Simulation summary

According to DD-RSH-CAM, a sodium interstitial (Na_{i}) in hexagonal BN has a distance from the Na atom to its nearest neighbour, N (charge +1) of 2.36 Å and a distance from the Na atom to its nearest neighbour, N (charge 0) of 2.26 Å. At the DD-RSH-CAM level, a sodium interstitial (Na_{i}) in Si2CN4 [No. 41] shows a distance from the Na atom to its nearest neighbour, N (charge +1) of 2.41 Å and a distance from the Na atom to its nearest neighbour, N (charge 0) of 2.32 Å.